Computed values

Formula, Space group, Case, Theory, Remark, Result
Pt4GeSi3, P21, -, WC, -, density of states N(E) averaged over approximately EF ± 0.4 eV 0.274 states/eV per atom
NiCuIn, P3m1, at 10 GPa, PBEsol, -, density of states N(E) averaged over approximately EF ± 0.4 eV 0.475 states/eV per atom
WV4TaC6, P-6, "+1.6% equibiaxial strain in (0001), other strain components zero", r2SCAN, -, density of states N(E) averaged over approximately EF ± 0.4 eV 0.849 states/eV per atom; energy relative to the unstrained structure 10.50 meV per atom; ⟨σ∥⟩ (tension positive) 10.27 GPa
W2NbTaS8, P1, "-3% equibiaxial strain in (100), other strain components zero", PBE+D3(BJ), doubtful: it relaxed to a cell whose proportions differ from the given one's by over 8%, density of states N(E) averaged over approximately EF ± 0.4 eV 0.431 states/eV per atom; energy relative to the unstrained structure 28.59 meV per atom; ⟨σ∥⟩ (tension positive) -8.813 GPa
AlGaMn2, Pmmm, (100)-layered antiferromagnetic order, RPBE, -, density of states N(E) averaged over approximately EF ± 0.4 eV 0.876 states/eV per atom; largest single-site spin moment (m_max) 2.737 μ_B; energy relative to the FM-initialized state 185.6 meV per Mn atom
NbWMo2Se8, P-6m2, -0.75% uniaxial strain along [1-100], r2SCAN+rVV10, -, density of states N(E) averaged over approximately EF ± 0.4 eV 0.225 states/eV per atom
Ta2ZrC3, P-3m1, +2.4% (0001) biaxial strain, r2SCAN, -, density of states N(E) averaged over approximately EF ± 0.4 eV 0.266 states/eV per atom; energy relative to the unstrained structure 23.55 meV per atom; ⟨σ∥⟩ (tension positive) 13.28 GPa
Cu3LiO2, Pn-3m, -, PBEsol, -, density of states N(E) averaged over approximately EF ± 0.4 eV 0.769 states/eV per atom